Calculated properties

pristine Ni(111), ordered monolayer of the phosphonic acid C2H7O3P (R-PO(OH)2 → RPO3H* + ½ H2, R = ethyl); BEEF-vdW on rev-vdW-DF2 geometries (remark: this kind of calculation missed its lab check); packing density with the lowest energy per molecule among 3.21, 3.85 and 4.81 3.21 molecules/nm²
bare TiC(100), ordered monolayer of the thiol C8H18S (R-SH → RS* + ½ H2, R = octyl); optB88-vdW on rev-vdW-DF2 geometries (remark: this kind of calculation missed its lab check); packing density with the lowest energy per molecule among 3.57, 4.29 and 5.36 3.57 molecules/nm²
pristine Cu(111), ordered monolayer of the alcohol C10H5F17O (R-OH → RO* + ½ H2, R = 1H,1H,2H,2H-perfluorodecyl); optB88-vdW on rev-vdW-DF2 geometries (remark: this kind of calculation missed its lab check); packing density with the lowest energy per molecule among 2.6, 3.04 and 3.64 3.04 molecules/nm²
clean (110) facet of RuAl, ordered monolayer of the thiol C7H8S (R-SH → RS* + ½ H2, R = benzyl); optB88-vdW on rev-vdW-DF2 geometries (remark: this kind of calculation missed its lab check; r2SCAN+rVV10's magnetism here may be an artefact; at one density or more, a ring has leant over, and binds through its carbons); coverage Γ with the lowest energy per adsorbed molecule (3.19 or 3.99) 3.19 molecules/nm²
pristine Au(111), ordered monolayer of the alkyne C8H6 (R-C≡CH → RCC* + ½ H2, R = phenyl); optB88-vdW on rev-vdW-DF2 geometries (remark: this kind of calculation missed its lab check; without the herringbone reconstruction); packing density with the lowest energy per molecule among 3.43, 3.92 and 4.58 4.58 molecules/nm²
bare NiAl(110), ordered monolayer of the alkyne C8H6 (R-C≡CH → RCC* + ½ H2, R = phenyl); r²SCAN+rVV10 on rev-vdW-DF2 geometries (remark: this kind of calculation missed its lab check); coverage Γ with the lowest energy per adsorbed molecule (3.46 or 4.33) 3.46 molecules/nm²
bare α-Al2O3(1-102), ordered monolayer of the alcohol C8H18O (R-OH → RO* + H*, R = octyl, H* on a surface anion); rev-vdW-DF2 (remark: this kind of calculation missed its lab check); coverage Γ with the lowest energy per adsorbed molecule (2.74 or 4.11) 4.11 molecules/nm²
pristine Ir(111), ordered monolayer of the phosphonic acid C12H24F3O3P (R-PO(OH)2 → RPO3H* + ½ H2, R = 12,12,12-trifluorododecyl); r²SCAN+rVV10 on rev-vdW-DF2 geometries (remark: this kind of calculation missed its lab check); packing density with the lowest energy per molecule among 3.14, 3.93 and 4.49 3.93 molecules/nm²
bare rutile TiO2(110), ordered monolayer of the sulfonic acid C6H6O3S (R-SO3H → RSO3* + H*, R = phenyl, H* on a surface anion); BEEF-vdW on rev-vdW-DF2 geometries (remark: this kind of calculation missed its lab check; sensitive to the slab's thickness; at one density or more, not every molecule is bonded to the surface; at one density or more, protons moved, so the layer isn't quite the equation's product); packing density with the lowest energy per molecule among 2.61, 3.49 and 5.23 2.61 molecules/nm²
pristine Ta(110), ordered monolayer of the thiol C7H8S (R-SH → RS* + ½ H2, R = benzyl); BEEF-vdW on rev-vdW-DF2 geometries (remark: this kind of calculation missed its lab check; at one density or more, a packing with broken molecules is lower, so the layer may not last; at one density or more, a ring has leant over, and binds through its carbons); packing density with the lowest energy per molecule among 3.72, 4.35 and 5.21 3.72 molecules/nm²
bare AlN(10-10), ordered monolayer of the carboxylic acid C3H6O2 (R-COOH → RCOO* + H*, R = ethyl, H* on a surface anion); BEEF-vdW on rev-vdW-DF2 geometries (remark: this kind of calculation missed its lab check); packing density with the lowest energy per molecule among 2.59, 3.24 and 4.32 3.24 molecules/nm²
bare monoclinic ZrO2(-111) substrate, ordered monolayer of the thiol C11H22S (R-SH → RS* + H*, R = undec-10-enyl, H* on a surface anion); BEEF-vdW on rev-vdW-DF2 geometries (remark: this kind of calculation missed its lab check; at one density or more, protons moved, so the layer isn't quite the equation's product); coverage Γ with the lowest energy per adsorbed molecule (2.25 or 4.51) 2.25 molecules/nm²
bare GaN(10-10), ordered monolayer of the carboxylic acid C8H8O2 (R-COOH → RCOO* + H*, R = benzyl, H* on a surface anion); r²SCAN+rVV10 on rev-vdW-DF2 geometries (remark: this kind of calculation missed its lab check); packing density with the lowest energy per molecule among 2.43, 3.04 and 4.06 2.43 molecules/nm²
bare (001) face of tetragonal W2N adopting the β-Mo2N structure, ordered monolayer of the amine C8H19N (R-NH2 → RNH2*, R = octyl); BEEF-vdW on rev-vdW-DF2 geometries (remark: this kind of calculation missed its lab check); coverage Γ with the lowest energy per adsorbed molecule (3.64 or 5.46) 3.64 molecules/nm²
bare Rh(111), ordered monolayer of the phosphonic acid C7H9O3P (R-PO(OH)2 → RPO3H* + ½ H2, R = benzyl); BEEF-vdW on rev-vdW-DF2 geometries (remark: this kind of calculation missed its lab check); packing density with the lowest energy per molecule among 3.22, 4.02 and 4.6 3.22 molecules/nm²
pristine Re(0001), ordered monolayer of the phosphonic acid C6H7O3P (R-PO(OH)2 → RPO3H* + ½ H2, R = phenyl); BEEF-vdW on rev-vdW-DF2 geometries (remark: this kind of calculation missed its lab check); packing density with the lowest energy per molecule among 3.81, 4.36 and 5.08 3.81 molecules/nm²
bare tetragonal SrTiO3(001), TiO2-ended, ordered monolayer of the sulfonic acid C18H38O3S (R-SO3H → RSO3* + H*, R = octadecyl, H* on a surface anion); optB88-vdW on rev-vdW-DF2 geometries (remark: this kind of calculation missed its lab check); packing density with the lowest energy per molecule among 2.2, 3.3 and 4.95 3.30 molecules/nm²
pristine Co(0001), ordered monolayer of the carboxylic acid C11H5F17O2 (R-COOH → RCOO* + ½ H2, R = 1H,1H,2H,2H-perfluorodecyl); optB88-vdW on rev-vdW-DF2 geometries (remark: this kind of calculation missed its lab check); packing density with the lowest energy per molecule among 2.72, 3.17 and 3.81 3.81 molecules/nm²
unpassivated (110) face of rutile-structured SnO2, ordered monolayer of the phosphonic acid C8H19O3P (R-PO(OH)2 → RPO3H* + H*, R = octyl, H* on a surface anion); optB88-vdW on rev-vdW-DF2 geometries (remark: this kind of calculation missed its lab check; sensitive to the slab's thickness; at one density or more, not every molecule is bonded to the surface; at one density or more, a proton has passed between the heads, so the equation gives their average form; at one density or more, protons moved, so the layer isn't quite the equation's product); packing density with the lowest energy per molecule among 2.33, 3.11 and 4.66 2.33 molecules/nm²
theta-TaN(0001) terminated by Ta, ordered monolayer of the carboxylic acid C13H26O2 (R-COOH → RCOO* + ½ H2, R = dodecyl); rev-vdW-DF2 (remark: this kind of calculation missed its lab check; at one density or more, a carboxylate has bent over, and binds through its carbon too); packing density with the lowest energy per molecule among 3.84, 4.48 and 5.38 3.84 molecules/nm²
clean h-La2O3(0001) surface, ordered monolayer of the sulfonic acid C10H5F17O3S (R-SO3H → RSO3* + H*, R = 1H,1H,2H,2H-perfluorodecyl, H* on a surface anion); rev-vdW-DF2 (remark: this kind of calculation missed its lab check; at one density or more, includes a rearrangement of the surface); packing density with the lowest energy per molecule among 2.49, 2.99 and 3.74 3.74 molecules/nm²
bare wurtzite ZnO(10-10), ordered monolayer of the phosphonic acid C10H6F17O3P (R-PO(OH)2 → RPO3H* + H*, R = 1H,1H,2H,2H-perfluorodecyl, H* on a surface anion); r²SCAN+rVV10 on rev-vdW-DF2 geometries (remark: this kind of calculation missed its lab check); packing density with the lowest energy per molecule among 1.99, 2.39 and 2.98 2.98 molecules/nm²
bare Pt(111), ordered monolayer of the phosphonic acid C4H11O3P (R-PO(OH)2 → RPO3* + H2, R = butyl); r²SCAN+rVV10 on rev-vdW-DF2 geometries (remark: this kind of calculation missed its lab check); packing density with the lowest energy per molecule among 3.75, 4.28 and 5 4.28 molecules/nm²
bare Ag(111), ordered monolayer of the sulfonic acid C4H10O3S (R-SO3H → RSO3* + ½ H2, R = butyl); r²SCAN+rVV10 on rev-vdW-DF2 geometries (remark: this kind of calculation missed its lab check); packing density with the lowest energy per molecule among 3.47, 3.97 and 4.63 3.97 molecules/nm²